Calculated properties

[ωB97M-V/SMD//B3LYP-D4] second TS in the Si-O bond-breaking reaction of the SiO2 model cluster Si(OSiH3)2(OH)-OH with H2F3⁻(aq), 3 further explicit waters, etchant at 1 mol/L, associative path; at this point: Si-O breaks: Si(central)–O(leaving) Wiberg index = 0.22, intrinsic atomic orbital (IAO) charge on the Si center = 1.94 e, IAO charge q(O) of the leaving atom = -0.74 e